## PdBaAs in P-6m2
r²SCAN+rVV10 results
E_f: -1.07 eV per atom